[ωB97M-V/SMD//B3LYP-D4 with no outer waters] [MnF2(H2O)4](aq), octahedral, sextet: orbital energy of the HOMO = -8.405 eV, LUMO eigenvalue (state may have diffuse character) = 0.590 eV, continuum solvation energy = -169.9 kJ mol⁻¹, total dipole μ_tot = 5.13 D
[ωB97M-V/SMD//B3LYP-D4 with no outer waters] aqueous [Fe(C3H6NO3)(H2O)4]²⁺, octahedral, sextet, ligand bound by 1 alcohol O and 1 carboxyl O, protonated at amine N; ligand, in any protonation state: L-serinate: orbital energy of the HOMO = -10.283 eV, LUMO eigenvalue (state may have diffuse character) = -1.303 eV, continuum solvation energy = -908.2 kJ mol⁻¹, μ about the COM = 8.17 D
[ωB97M-V/SMD//B3LYP-D4 with no outer waters] [Zn(CH3O3S)(H2O)5]⁺(aq), octahedral, singlet, ligand bound by 1 sulfuryl O; ligand, in any protonation state: methanesulfonate: orbital energy of the HOMO = -10.612 eV, LUMO eigenvalue (state may have diffuse character) = 0.390 eV, continuum solvation energy = -373.4 kJ mol⁻¹, μ about the COM = 14.86 D
[ωB97M-V/SMD//B3LYP-D4 with no outer waters] aqueous [Zn(C3H4N2)2(H2O)4]²⁺, octahedral, singlet, ligand bound by 2 ring N, protonated at ring N ×2; ligand, in any protonation state: pyrazole: orbital energy of the HOMO = -9.888 eV, LUMO eigenvalue (state may have diffuse character) = 0.332 eV, continuum solvation energy = -780.9 kJ mol⁻¹, μ about the COM = 12.87 D